First-principles data

With r2SCAN+rVV10, we obtain for BeTe2Zn (space group R3m) a density of 5.41 g/cm^3, an energy above the convex hull of competing phases of 28 meV/atom and a cohesion energy of 3.11 eV/atom.
Calculations on Li3Se (space group P6_3/m) with r2SCAN yield a density of 2.42 g/cm^3, an energy above the convex hull of competing phases of 104 meV/atom, a cohesion energy of 2.78 eV/atom and a density of states at the Fermi level of 0.09 per eV per atom.
Calculations on InNaS2 (space group R-3m) with r2SCAN yield a density of 3.99 g/cm^3, an energy above the convex hull of competing phases of -72 meV/atom and a cohesion energy of 3.45 eV/atom.
Calculations on LiTlHgTe2 (space group I-4m2) with r2SCAN+rVV10 yield a density of 7.55 g/cm^3, an energy above the convex hull of competing phases of 23 meV/atom and a cohesion energy of 2.45 eV/atom.
Calculations on Po6SrTe2 (space group P4/nmm) with r2SCAN yield a density of 7.93 g/cm^3, an energy above the convex hull of competing phases of 60 meV/atom, a cohesion energy of 2.56 eV/atom and a density of states at the Fermi level of 0.33 per eV per atom.
With r2SCAN+rVV10, we obtain for HgI4Pb (space group P1) a density of 6.12 g/cm^3 and a cohesion energy of 2.12 eV/atom.
With r2SCAN+rVV10, we obtain for CeLi2N2 (space group P-3m1) a density of 5.06 g/cm^3, an energy above the convex hull of competing phases of -143 meV/atom and a cohesion energy of 4.59 eV/atom.
With r2SCAN, we obtain for CdHg2 (space group I4/mmm) a density of 11.94 g/cm^3, an energy above the convex hull of competing phases of 10 meV/atom, a cohesion energy of 0.65 eV/atom and a density of states at the Fermi level of 0.28 per eV per atom.
With r2SCAN+rVV10, we obtain for Na3PaTe4 (space group Cmmm) a density of 5.35 g/cm^3, an energy above the convex hull of competing phases of 28 meV/atom and a cohesion energy of 3.63 eV/atom.
With r2SCAN+rVV10, we obtain for Na2P2S6Tl2 (space group C2/m) a density of 3.90 g/cm^3, an energy above the convex hull of competing phases of 7 meV/atom and a cohesion energy of 3.45 eV/atom.
With r2SCAN+rVV10, we obtain for RbNa2Au3P2 (space group R-3m) a density of 7.00 g/cm^3, an energy above the convex hull of competing phases of 2 meV/atom and a cohesion energy of 3.18 eV/atom.
Calculations on ordered Sr0.5Ca0.5Au (space group Fm-3m) with PBEsol yield a density of 8.78 g/cm^3 and a density of states at the Fermi level of 0.65 per eV per atom.
With r2SCAN, we obtain for Y3Tc3Ga8 (space group Immm) a density of 7.45 g/cm^3, an energy above the convex hull of competing phases of 57 meV/atom, a cohesion energy of 4.38 eV/atom and a density of states at the Fermi level of 0.44 per eV per atom.
With r2SCAN, we obtain for O3TaTl (space group P4/nmm) a density of 10.69 g/cm^3 and a cohesion energy of 6.10 eV/atom.
Calculations on NbS6Ti (space group Cm) with r2SCAN+D4 yield a density of 3.64 g/cm^3 and an energy above the convex hull of competing phases of 10 meV/atom.
With rev-vdW-DF2, we obtain for ISb2Te (space group R-3m) a density of 5.89 g/cm^3, an energy above the convex hull of competing phases of 13 meV/atom and a density of states at the Fermi level of 0.01 per eV per atom.
With optB86b-vdW, we obtain for Br3HgPb (space group C2/m) a density of 6.26 g/cm^3 and an energy above the convex hull of competing phases of 80 meV/atom.
With PBEsol, we obtain for SrAcAlO4 (space group I4mm) a density of 7.35 g/cm^3.
With r2SCAN, we obtain for Al5Li (space group Cmmm) a density of 2.45 g/cm^3, an energy above the convex hull of competing phases of 30 meV/atom, a cohesion energy of 3.29 eV/atom and a density of states at the Fermi level of 0.38 per eV per atom.
With r2SCAN, we obtain for Li5La3 (space group P4/mmm) a density of 3.46 g/cm^3, an energy above the convex hull of competing phases of 23 meV/atom, a cohesion energy of 2.44 eV/atom and a density of states at the Fermi level of 0.77 per eV per atom.
With r2SCAN, we obtain for NaHfF5 (space group R-3) a density of 5.65 g/cm^3, an energy above the convex hull of competing phases of 3 meV/atom and a cohesion energy of 5.51 eV/atom.
With r2SCAN, we obtain for Al4CuPt2 (space group R-3m) a density of 8.81 g/cm^3, an energy above the convex hull of competing phases of 15 meV/atom, a cohesion energy of 5.07 eV/atom and a density of states at the Fermi level of 0.30 per eV per atom.
Calculations on ILa2P (space group P-3m1) with r2SCAN yield a density of 5.69 g/cm^3, a cohesion energy of 4.76 eV/atom and a density of states at the Fermi level of 0.37 per eV per atom.
Calculations on ordered Hg0.5Zn0.5S (space group Pmc2_1) with r2SCAN+rVV10 yield a density of 6.17 g/cm^3, an energy above the convex hull of competing phases of 33 meV/atom and a cohesion energy of 2.72 eV/atom.
Calculations on Sb2Tc (space group I4/mcm) with r2SCAN yield a density of 9.34 g/cm^3, a cohesion energy of 3.71 eV/atom and a density of states at the Fermi level of 0.511 per eV per atom.
With r2SCAN, we obtain for O5TaV (space group Pnma) a density of 5.64 g/cm^3, an energy above the convex hull of competing phases of 29 meV/atom and a cohesion energy of 6.64 eV/atom.
With rev-vdW-DF2, we obtain for alpha-SnTe a density of 6.31 g/cm^3 and an energy above the convex hull of competing phases of -63 meV/atom. When SnTe (Fm-3m) is measured, the density is 6.48 g/cm³.
With r2SCAN, we obtain for BaO6Sb2 (space group P-31m) a density of 5.56 g/cm^3, an energy above the convex hull of competing phases of -155 meV/atom and a cohesion energy of 4.76 eV/atom.
Calculations on MnMo7 (space group Im-3m) with r2SCAN yield a density of 9.82 g/cm^3, an energy above the convex hull of competing phases of 50 meV/atom, a cohesion energy of 5.28 eV/atom and a density of states at the Fermi level of 0.57 per eV per atom.
With r2SCAN, we obtain for Ba3Hg4Te (space group R-3m) a density of 7.80 g/cm^3, an energy above the convex hull of competing phases of 42 meV/atom, a cohesion energy of 2.21 eV/atom and a density of states at the Fermi level of 0.69 per eV per atom.
With r2SCAN, we obtain for Ba2Na2O2S4U (space group P-1) a density of 4.63 g/cm^3, an energy above the convex hull of competing phases of -37 meV/atom and a cohesion energy of 4.98 eV/atom.
With r2SCAN, we obtain for L21 AlFe2V a density of 6.96 g/cm^3, an energy above the convex hull of competing phases of -49 meV/atom and a cohesion energy of 4.66 eV/atom.